intermetallic YbAu4 (space group I4/m); DFT (r2SCAN); d ln μ/d ln V of the magnetic moment μ -1.47; bulk modulus 109 GPa